Formula	Case	Functional	Remark	Result
Mo(110) (clean surface)	reaction MoO2Cl2 → MoO2Cl* + Cl* at a full inhibitor layer of trimethoxy(phenyl)silane (bound by SiPh(OMe)3 → SiC9H13O3* + ½ H2; 1.3 per nm²), surface cell area 1.54 nm²	rev-vdW-DF2//r2SCAN+rVV10	not checked against measurements; an unconfirmed saddle	apparent activation energy relative to the separated reactants -4.04 eV; activation barrier from the adsorbed state 0.23 eV
non-crystalline Al2O3 with 7.2 F atoms per square nanometre	reaction Al* + 3 F* + C2H6(g) → Al vacancy + AlF2(C2H5)(g) + HF(g) at a top Al atom (originally bonded to 2 O and 2 F), 1.11 nm² supercell	HSE06-D3(BJ)//r2SCAN+rVV10	r2SCAN+rVV10 missed its lab check on which materials etch; one patch of a glass that a learned potential made; the surface is metastable, as it has a lower form	total reaction energy per atom removed 4.94 eV
bare Cu(111)	bis(cyclopentadienyl)ruthenium adsorbed on a full inhibitor layer of ethanol (bound by EtOH → C2H5O* + ½ H2; 4.7 per nm²), 1.48 nm² cell, gas at 10 Pa	transition-state theory on optB88-vdW//r2SCAN+rVV10	not checked against measurements; the inhibitors move aside, over an unknown barrier; with estimated vibrations	log10 of the equilibrium fractional coverage by the intact molecule at 250 °C, ignoring reactions -6.4
amorphous oxide of Ga and Zn in the atomic ratio 1:2	Zn atom (bonded to 4 O; 2.35 Å from the defect) at interstitial H (charge -1; as a hydroxyl; nearest metals Ga at 2.3 Å, Zn at 2.4 Å, Ga at 2.7 Å, Ga at 2.8 Å and Zn at 2.9 Å)	HSE06 on r2SCAN geometries	such values missed their lab check; a learned potential made the glass; metals trap two of the electrons, and in HSE06 such forms are almost never as stable as charge +1	⁶⁷Zn quadrupolar coupling constant C_Q -17.9 MHz
pristine monoclinic HfO2(-111)	one impact of a neutral 25 eV Ne atom, incident along the normal, aimed at a point 0.1 Å from the highest Hf atom, on a line that passes 1.69 Å from O at the top and 0.10 Å from Hf 0.9 Å below the top, slab at 0 K, depths below the host's highest atom, negative above it	r2SCAN molecular dynamics	one trajectory, not a mean	increase in potential energy at t = 0.8 fs -0.01 eV; increase in potential energy at t = 5 fs -0.01 eV; increase in potential energy at t = 9.2 fs 0.12 eV; increase in potential energy at t = 13.5 fs 1.47 eV; increase in potential energy at t = 19.2 fs 21.63 eV; increase in potential energy at t = 20 fs 22.28 eV
Cl–Si(100)(2×1) with one Si–Cl bond per dimer atom	C atom (in CH3; bonded to 3 H, and to Si of the surface) of reacted InMe3 (split into C2H6ClIn (with Cl from the slab, with no bond to the surface) and CH3 (on Si)), surface coverage 0.85 nm⁻²	r2SCAN+rVV10	other products may be lower	C-H bond distance 1.09 angstrom; C–Si(surf) bond length 1.88 angstrom; height h above the top non-H atom of the adsorbate-free slab -0.1 angstrom
glassy InGaZnO4	Ga atom (bonded to 6 O; 3.73 Å from the defect) at an O vacancy holding one H (charge +1; as H on metal; the missing O was bonded to 1 In, 1 Ga and 1 Zn; nearest metals Ga at 1.7 Å, Zn at 2.1 Å, In at 2.3 Å, Zn at 2.8 Å and Zn at 3.0 Å)	r2SCAN meta-GGA	such values missed their lab check; a learned potential made the glass	⁷¹Ga quadrupole coupling C_Q (eQV_zz/h) 9.3 MHz; EFG tensor asymmetry 0.07
dissociative electron capture by gaseous Ba(OH)2 to form the Ba(OH)⁻ anion and neutral OH	-	PBE0-D3(BJ)//ωB97X-D3(BJ)	not checked against measurements	thermochemical threshold at 0 K 3.72 eV
amorphous InGaZnO_x (In/Ga/Zn molar ratio 2/2/1)	Zn atom (bonded to 5 O; to 4 O without the defect; 3.75 Å from the defect) at interstitial H (charge -1; as H on metal; nearest metals Zn at 1.6 Å, In at 2.0 Å, In at 3.3 Å, Ga at 3.4 Å and In at 3.6 Å)	LAK on r2SCAN geometries	such values missed their lab check; a learned potential made the glass; usually not the lowest form at this charge; includes a lasting rearrangement of the glass	⁶⁷Zn quadrupolar coupling constant C_Q 13.1 MHz
XeF2 adsorption on fluorinated β-Ga2O3(010) (2.9 F_t and 8.7 F_br per nm²)	adsorbed as the whole molecule, 0.73 per square nanometre	r2SCAN+rVV10	the surface is metastable, as it has a lower form	shortest bond length between an F atom of the adsorbate and an Ga atom of the surface 1.91 angstrom; maximum change in Xe–F bond length upon adsorption 0.154 angstrom
*Si2H6 → *SiH3SiH2 + *H on Ru(0001) predosed with oxygen to 11.8 atoms nm⁻²	supercell area of 1.02 nm²	RPBE//rev-vdW-DF2	not checked against measurements; it may split as it lands	ΔE of reaction with adsorbates at infinite separation -0.43 eV
a-Ta2O5 with a surface OH coverage of 4.7 per nm²	reaction Mo(cht)(CO)3 → Mo(cht)(CO)2* + CO (Mo(cht)(CO)3 = tricarbonyl(cycloheptatriene)molybdenum), surface cell area 1.27 nm²	optB88-vdW//r2SCAN+rVV10	r2SCAN+rVV10 missed its lab check on barriers; one patch of a glass that a learned potential made; other bonds change too; the slab has a lower form	activation barrier from the adsorbed state 1.60 eV; apparent activation energy relative to the separated reactants 0.06 eV
α-cristobalite SiO2(101) with 4.9 single Si-OH groups per nm²	etch step (*O)3SiF + H2O(g) → (*O)2SiF(OH) + *OH (H2O breaking the Si-O back bond), 1.63 nm² supercell	transition-state theory on ωB97M-V//r2SCAN+rVV10 with a CCSD(T) cluster correction	r2SCAN+rVV10 missed its lab check on barriers; a higher saddle may lie on the way	log10(rate/s⁻¹) per free site, from the gas at 1 Torr and 25 °C -18.7; log10(rate/s⁻¹) per free site, from the gas at 1 Torr and 250 °C -9.8; log10(rate/s⁻¹) per free site, from the gas at 1 Torr and 600 °C -4.9; log10 of the rate coefficient in s⁻¹ for crossing the activation barrier from the adsorbed state, 25 °C -17.8; log10 of the rate coefficient in s⁻¹ for crossing the activation barrier from the adsorbed state, 250 °C -4.9; log10 of the rate coefficient in s⁻¹ for crossing the activation barrier from the adsorbed state, 600 °C 2.0
amorphous In-Ga oxide (In:Ga = 3:1)	In atom (with a share of the trapped electrons; neighbours O at 2.09, 2.10, 2.13 and 2.37 Å; nearest metal In at 2.98 Å; 3.73 Å from the defect) at interstitial H (charge -1; as a hydroxyl; nearest metals In at 2.6 Å, In at 2.8 Å, In at 2.8 Å, In at 2.9 Å and Ga at 3.0 Å)	HSE06 on r2SCAN geometries	such values missed their lab check, which had only other elements; a learned potential made the glass; the structure isn't a minimum in HSE06; it may ionize in a larger cell; metals trap two of the electrons, and in HSE06 such forms are almost never as stable as charge +1; includes a lasting rearrangement of the glass	¹¹⁵In quadrupole coupling C_Q (eQV_zz/h) 159 MHz; EFG tensor asymmetry 0.63
layered hexagonal phase of GaN with a scandium cation fraction of 16.7%, constrained to stay flat	lattice-matched in plane to wurtzite (0001), biaxially strained by +2%, one SQS supercell (Ga40Sc8N48)	r2SCAN+rVV10	not checked against measurements	unit-cell edge length a 3.300 angstrom; lattice constant c 4.769 angstrom
diamond (C)	substitutional F impurity, charge -2, spin 1/2, about Cs symmetry, nucleus: C with 4 C at 1.52 to 1.55 Å, 2.31 Å from the atom with the most spin	HSE06 hybrid DFT	-	¹³C Fermi contact term a 48.3 MHz; dipolar ¹³C hyperfine coupling constant T (A∥ = a_iso + 2T) 4.33 MHz; site spin magnetisation (Voronoi-cell integration) 0.038 electrons; local s-channel spin population (PAW-sphere projection) 0.007 electrons; p-orbital spin population in the atom's PAW sphere 0.021 electrons